Calculated properties

Formula	Space group	System	Theory	Remark	Substitution energy E_sub [eV]
rhombohedral Ga₃Al₅P₂As₆	No. 160	Mg at the Al position (site 4 of 5), substituted fraction x = 1/15	SOGGA	doubtful: it includes the strain energy of another functional's geometry	0.9
NaPb2O6I	P21/c	Cl substituting for O (site 1 of 3), 1 in 24	DFT (r2SCAN)	-	1.9
Hf2Fe2Zn	P4/mbm	Mn substituting for Fe, 1 in 12	hybrid DFT (HSE06)	doubtful: it includes the strain energy of another functional's geometry	0.9
rhombohedral titanium iron antimonide (Ti₂Fe₃Sb₂)	No. 160	Se at the Sb position (13-fold site), substituted fraction x = 1/8	DFT (r2SCAN)	-	0.7